{"compound": "Ag2CuSbS4", "space_group": "I-42m", "system": "(101) surface", "method": "r²SCAN+rVV10", "surface energy [J/m2]": 0.46}
{"compound": "Rb2Zn3O4(221)", "space_group": "C2/c, No. 15", "method": "DFT (r2SCAN)", "surface energy [J/m2]": 0.56}